First-principles data

HSE06 run on wurtzite aluminium nitride, Zn_Al–Be_Al complex, charge -1, spin 1/2, about Cs symmetry, nucleus: Al with 4 N at 1.87 to 1.90 Å, 1.9 Å from the atom with the most spin, mean of 2 alike finished: ²⁷Al quadrupolar coupling constant = 3.58 MHz, quadrupolar asymmetry parameter ηQ = 0.52, net spin within the atom's Voronoi cell = -0.001 electrons, local s-channel spin population (PAW-sphere projection) = -0.003 electrons, p-projected spin magnetization within the atom's PAW sphere = -0.004 electrons, d contribution to the site's PAW-sphere spin magnetisation = 0.004 electrons
r2SCAN on r2SCAN+rVV10 geometries run on Y2Si2O7 (amorphous), one Ne atom, at one cell's lowest site, centred 2.57 Å from the nearest atom of the undisturbed glass, closest contact Ne to O 2.63 Å (remark: not checked against measurements; a learned potential made the glass) finished: insertion energy (from the gas phase, negative when bound) = 0.06 eV
PBEsol on HSE06 geometries run on c-elemental silicon, Se_Si–Ge_Si complex, charge +1, spin 1/2, about C3v symmetry, nucleus: Si with 4 Si at 2.35 to 2.36 Å, 7.93 Å from the atom with the most spin, mean of 3 alike (remark: probably depends on the cell's size; the isotropic part lacks core polarization) finished: A_iso(²⁹Si) = -8.71 MHz, ²⁹Si anisotropic hyperfine parameter b (with A∥ = a + 2b) = -0.46 MHz
r2SCAN run on amorphous In-Zn mixed oxide with a molar In-to-Zn ratio of 1:5, O atom (bonded to 1 In and 3 Zn; 3.68 Å from the defect) at an O vacancy (charge 0; the missing O was bonded to 4 Zn; nearest metals Zn at 1.7 Å, Zn at 1.8 Å, Zn at 1.9 Å, Zn at 2.1 Å and Zn at 3.2 Å) (remark: not checked against measurements; a learned potential made the glass; it may ionize in a larger cell; with the core hole its sign may differ) finished: O 1s binding energy shift in the initial-state approximation, relative to the O mean in the pristine film = 0.07 eV, initial-state O 1s core-level binding energy shift relative to the same atom in the defect-free structure = -0.01 eV
HISS + one-dimensional multiphonon theory with HSE06 coupling run on cassiterite (tin(IV) oxide), S_O defect, net spin 1 μB at charge +1 and 0 μB at charge 0 (remark: one charge is never the lowest (negative U); other routes probably dominate; depends on where the coupling is taken; such values missed their lab check badly, and real capture can be far faster) finished: σn(T = 300 K) for direct multiphonon capture of an electron at a defect of charge +1 = 3.3e-24 cm²
ωB97M-V/SMD//B3LYP-D4 run on cleavage of the Hf-O bond in HfF3-OSi(OH)3 (a model cluster for Hf silicate) by aqueous HCl, 3 further explicit waters, etchant at 1 mol/L, its parts already together, a path on which the metal first binds the new group (remark: this method missed its lab check; the metal has fewer neighbors than in many solids, so may react far more easily than its film; the metal may hold too few waters; ωB97M-V's barriers on metals are below measured ones; forms with a further bridge, which can be much lower, were left out) finished: effective activation Gibbs energy at 25 °C (maximum rise above the lowest preceding minimum, reactants included) = 39.1 kJ mol⁻¹, log10 of the Eyring rate constant per bond (s⁻¹) at 25 °C and 1 M preassociated etchant = 5.9
PBEsol on r2SCAN+rVV10 geometries run on Ruddlesden-Popper phase Ba5Zr4O13, stress-free, space group Ccce, the ideal Ruddlesden-Popper cell's axes a ≤ b (remark: this method missed its lab check; its symmetry isn't settled) finished: optical relative permittivity parallel to a = 4.78, b-axis optical permittivity = 4.78, optical dielectric constant along the c axis = 4.81
ωB97M-V/SMD//B3LYP-D4 run on fifth intermediate in the aqueous cleavage of the Si-N bond of Si(OSiH3)(NH2)2-NHSiH3 (a cluster model of silicon oxynitride) by water (helped by NH3), 3 further explicit waters, etchant at 1 mol/L, associative path; at this point: adduct finished: Si–N(leaving group) Wiberg bond index = 0.41, q_IAO(central Si) = 1.74 e, partial charge on the leaving nitrogen from intrinsic atomic orbital analysis = -0.95 e
r2SCAN+rVV10 run on 2H-WSe2 (P63/mmc) with Cl on 1% of the Se sites (3.2×10²⁰ cm⁻³), bulk layered crystal, periodic array of neutral dopants, at the undoped r2SCAN+rVV10 lattice (remark: not checked against measurements) finished: average relative lattice constant change expected on relaxing the supercell = -0.088 %, fractional change in the c lattice constant if the supercell were relaxed = -0.089 %, in-plane lattice strain (⊥ c) on relaxing the cell = -0.087 %, Δa/a per unit doping concentration = -2.72 Å3, theoretical lattice-strain contribution to the doping-induced band gap change = -0.003 eV
r2SCAN on HSE06 geometries run on MgO (space group Fm-3m), Pd on Mg's site, charge +1, spin 1/2, about D4h symmetry, nucleus: Mg with 6 O at 2.07 to 2.15 Å, 3.01 Å from the atom with the most spin, mean of 8 alike (remark: the isotropic part lacks core polarization) finished: ²⁵Mg Fermi contact term a_iso = 0.58 MHz, anisotropic ²⁵Mg hyperfine coupling constant b (A∥ = a + 2b) = -0.12 MHz
HSE06 (relaxed in HSE06) run on interstitial H in amorphous In-Ga-Sn oxide (In:Ga:Sn = 4:1:1), 155-atom sample no. 3, Fermi level at the conduction band minimum, against ½H2 (remark: a learned potential made the glass; the activation energy is too high, to judge by measurements on In-Ga-Zn oxides; the highest saddle's energy is only estimated) finished: E_form,min + E_mig (long-range), charge +1 = -0.14 eV
r2SCAN run on zincblende zinc monoselenide (space group No. 216), In_Zn–Cl_Se complex, charge 0, Cs symmetry, local vibrational mode: the only one (remark: the structure may be metastable in r2SCAN) finished: wave number within the harmonic approximation = 265 cm⁻¹, harmonic wavenumber for a supercell of 64 lattice sites with single-k-point sampling = 266 cm⁻¹, harmonic wavenumber with ³⁷Cl in place of ³⁵Cl at the defect's Cl = 261 cm⁻¹
HSE06 ΔSCF on r2SCAN geometries run on a-InGaZnO (In:Ga:Zn = 2:3:1), Zn atom (neighbours O at 1.91, 1.95, 2.10, 2.11 and 2.45 Å; nearest metal Ga at 2.93 Å; 3.05 Å from the defect) at interstitial H (charge +1; as a hydroxyl; nearest metals Ga at 2.5 Å, In at 2.7 Å, In at 2.9 Å, Zn at 3.1 Å and Ga at 3.1 Å) (remark: not checked against measurements; a learned potential made the glass; without the cell's charged background, about 0.2 eV higher per unit of positive charge) finished: ΔEB(Zn 2p) with respect to the pristine-film Zn average = -0.13 eV
optB88-vdW//rev-vdW-DF2 run on Rh(CH2CHCHCH2)Cp adsorbed on Rh(211) precovered with 7.3 CO per nm², 1.78 nm² cell (remark: the same calculation in rev-vdW-DF2 missed its lab check on clean surfaces) finished: formation energy (against Rh(CH2CHCHCH2)Cp(g)) = -3.19 eV
r2SCAN run on Te-site-doped ZnTe (F-43m) with 5.6×10²⁰ P atoms per cm³ (3.12% of that sublattice), periodic array of neutral dopants, at the undoped r2SCAN+rVV10 lattice, no spin-orbit coupling (remark: not checked against measurements) finished: Fermi level position below the valence band maximum = 0.155 eV, CBM position above EF = 1.983 eV
optB88-vdW//rev-vdW-DF2 run on reaction ScCl3* + Si* → ScCl2* + SiCl* on Sc/Si-terminated ScSi(010) (axes c < a < b) (remark: the same calculation in rev-vdW-DF2 missed its lab check; close to its periodic image, so may depend on the cell's size) finished: ETS − EIS, with the reactants adsorbed separately as the initial state = 2.59 eV